Computed values

When Hg2 Mg1 S3 (Cc, monoclinic) (+3.6% uniaxial strain along [010], other dimensions held) is calculated with MACE-MPA-0 (machine-learned potential), the elastic strain energy is 7.923 meV/atom and the uniaxial stress σ (positive in tension) is 2.681 GPa.